First-principles data

We ran the Bethe-Salpeter equation (on r2SCAN's bands) on CsCuSe in Cmcm and found that its Bethe-Salpeter binding energy Eb of the first singlet exciton is 0.601 eV, its energy separation from S1 to the first bright excitonic state is 0.000 meV, its E(first non-dark singlet) − E(S1) is 0.000 meV, its first bright exciton's total oscillator strength is 2.27 per nm³, its lowest bright exciton oscillator strength for optimally polarised light is 6.8 per nm³ and its E(S1) − E(T1) is 85.3 meV.